Calculated properties

rhombohedral PtAl [R-3m]; DFT (PBEsol) (remark: without LO-TO splitting); highest zone-center phonon: 313 cm-1
tetragonal TiTaMoAl [P4mm]; DFT (PBEsol) (remark: without LO-TO splitting); highest zone-center phonon: 313 cm-1